RuAl (Pm-3m), B trapped at a vacancy of Ru / r2SCAN+rVV10 on rescaled r2SCAN geometries (remark: not checked against measurements) / log₁₀ c_v for 50% B trapping at 100 °C (c_v in vacancies per host atom): -15.4 / log₁₀ c_v for 50% B trapping at 400 °C (c_v in vacancies per host atom): -9.4 / log₁₀ c_v for 50% B trapping at 800 °C (c_v in vacancies per host atom): -6.6
CuAl₂ (copper dialuminide) (I4/mcm), B bound to the Al vacancy / r2SCAN+rVV10 on rescaled r2SCAN geometries (remark: not checked against measurements) / log₁₀ c_v for 50% B trapping at 100 °C (c_v in vacancies per host atom): -8.5 / log₁₀ c_v for 50% B trapping at 400 °C (c_v in vacancies per host atom): -4.8 / log₁₀ c_v for 50% B trapping at 800 °C (c_v in vacancies per host atom): -3.1